DFT results

At the PBE0-1/3 level, Al7P2As3Sb2 (R3m) (+3% biaxial strain in the (10-10) plane) shows a calculated band gap of 1.76 eV. At the DFT (r2SCAN) level, La2AuZn (Pm, no. 6) shows an energy of formation of -0.58 eV/atom. According to B1WC, LaGaSe2 (P2_1, no. 4) (under biaxial strain of +3% in the (001) plane) has a calculated band gap of 1.29 eV. At the DFT (PBEsol) level, hexagonal beta-CuCNS (sheared by +1.8% between the [0001] and [1-100] axes) shows a static permittivity of 5.7. According to SevenNet-0 (machine-learned potential), TiNiSi4 (P4/mmm) (+0.8% biaxial strain in the (100) plane) has an energy relative to the unstrained cell of 0.897 meV/atom and a mean in-plane stress, positive in tension of 1.183 GPa. At the optB88-vdW level, NbMo2Pt (Ama2, no. 40) shows a calculated band gap of 0.00 eV. At the HLE17 level, MgSeO4 (Pmn2_1, no. 31) shows a calculated band gap of 3.88 eV. At the DFT (PBEsol) level, InGa3PSb3 (P3m1, no. 156) (same cell size and shape as InGa3PAs3) shows a density of states within about 0.2 eV of the Fermi level of 0.140 states/eV per atom. According to vdW-DF2, Si7C (Pmm2, no. 25) (-2.4% [100] uniaxial strain, lateral dimensions fixed) (remark: doubtful: the gap is so narrow that the bands may be crossed or inverted) has a calculated smallest direct gap of 0.036 eV. According to DFT (PBEsol), La4RuCu (Cmmm, no. 65) has an energy of formation of -0.01 eV/atom. According to DFT (PBEsol), Sn4Se3Te (R-3m, no. 166) (under biaxial strain of -0.75% in the (0001) plane) has a lowest optical phonon at the zone centre (negative if imaginary) of 35.43 cm⁻¹. According to SevenNet-l3i5+D3(BJ) (machine-learned potential), MgAu2F8 (C2/m) (-4.5% biaxial strain in the (001) plane) has an energy relative to the unstrained cell of 26.41 meV/atom and a mean in-plane stress, positive in tension of -7.449 GPa. At the HISS level, IrAl5 (Pmmm) (+2.4% biaxial strain in the (010) plane) shows a calculated band gap of 0.00 eV. At the OFR2 level, Ta6Zn2AlIn3 (I4mm, no. 107) shows a calculated band gap of 0.00 eV. According to DFT (r2SCAN), W2IrCo (I4/mmm, no. 139) has a phonon-limited resistivity at 300 K of 8.2 μΩ cm. According to hybrid DFT (HSE06), Cs2AuAlH6 (Cm, no. 8) has a mean electron mass of 1.22 m_e. At the DFT (PBEsol) level, SrZn2PtGe (I4mm, no. 107) shows a phonon-limited resistivity at 300 K of 20.0 μΩ cm. At the HSE12 level, TiTaAl4 (Amm2) shows a volume of 15.7 Å³/atom. According to DFT (r2SCAN), NbNiCo4 (F-43m, no. 216) has a net moment of 1.04 μB/atom. At the MACE-MPA-0 (machine-learned potential) level, NiTe (R3m) (on the lattice of PdTe) shows a lowest optical phonon at the zone centre (negative if imaginary) of 67.41 cm⁻¹. At the PET-MAD-S 1.6 (machine-learned potential) level, CsC2N2Br (R-3m, no. 166) shows a volume of 32.1 Å³/atom. According to r2SCAN+rVV10, WMo2Se2Te4 (P-6m2, no. 187) (under biaxial strain of -1.5% in the (0001) plane) has a strain normal to the (0001) plane of 0.634 %. At the SCAN level, TiS2 (P4_2/mnm, no. 136) shows a density of states within about 0.2 eV of the Fermi level of 0.072 states/eV per atom. According to DFT (r2SCAN), Ba4N2HBr (R-3m) (-1.5% biaxial strain in the (0001) plane) (remark: without LO-TO splitting) has a top optical phonon of 743 cm-1.